{"formula": "PbSi", "sg": "No. 119", "xc": "DFT-PBE", "lattice constant a [Å]": 5.599, "lattice constant c [Å]": 3.148, "density [g/cm³]": 7.918, "mean distance to the nearest neighbour [Å]": 2.908, "shortest distance from Pb to another atom [Å]": 2.908}
{"formula": "MnFe2Ni3", "sg": "P4/mmm", "case": "+1% biaxial strain in the (001) plane", "xc": "DFT-PBEsol", "lattice constant a [Å]": 2.477, "lattice constant c [Å]": 10.60, "density [g/cm³]": 8.748, "mean distance to the nearest neighbour [Å]": 2.473, "shortest distance from Fe to its first shell of neighbours [Å]": 2.477, "longest distance from Fe to its first shell of neighbours [Å]": 2.507}
{"formula": "BiGaS₃", "sg": "No. 161", "case": "at 0.5 gigapascals", "xc": "DFT-PBEsol", "lattice constant a [Å]": 6.680, "lattice constant c [Å]": 16.83, "density [g/cm³]": 5.742, "mean distance to the nearest neighbour [Å]": 2.446, "mean distance from the Ga site to its 6 nearest neighbours [Å]": 2.488}
{"formula": "ordered InTe₀.₅Se₀.₅", "sg": "No. 8", "case": "(001) plane strained biaxially by -2.4%", "xc": "PBE+D3(BJ)", "lattice constant a [Å]": 21.16, "lattice constant b [Å]": 4.084, "lattice constant c [Å]": 9.002, "density [g/cm³]": 5.767, "mean distance to the nearest neighbour [Å]": 2.709, "shortest distance from In to its first shell of neighbours [Å]": 2.651}